Task: estimate the r²SCAN result for the Sc-Co-Al compound ScCo$_{3}$Al$_{2}$ in #164.
Answer: formation energy per atom -0.44 eV atom⁻¹

Q: What does r²SCAN give for the Ca-Ni compound Ca$_{3}$Ni$_{2}$ in #12?
A: The formation energy per atom is -0.05 eV atom⁻¹.

Q: What does r2SCAN+rVV10 give for zirconium niobium selenide (ZrNbSe$_{4}$) in #10?
A: The formation energy per atom is -1.23 eV atom⁻¹.

Task: estimate the r2SCAN+rVV10 result for SbI$_{3}$Br$_{2}$Cl$_{6}$ in #2.
Answer: formation energy per atom -0.53 eV atom⁻¹